DFT results

Within r2SCAN, an In atom (bonded to 5 O; 3.18 Å from the defect) at an O vacancy holding one H (charge -1; as H on metal; the missing O was bonded to 3 In; nearest metals In at 1.7 Å, In at 1.9 Å, In at 2.3 Å, Zn at 3.0 Å and In at 3.8 Å) in a-In-Zn-O (cation ratio In:Zn = 5:1) (remark: not checked against measurements; a learned potential made the glass; it may ionize in a larger cell; metals trap two of the electrons, and in HSE06 such forms are almost never as stable as charge +1; without the cell's charged background, about 0.2 eV higher per unit of positive charge; with the core hole its sign may differ) is found to have an initial-state contribution to the In 1s binding energy shift from the average over In atoms in the defect-free film of -0.29 eV and a change in the atom's initial-state In 1s binding energy on introducing the defect of 0.04 eV.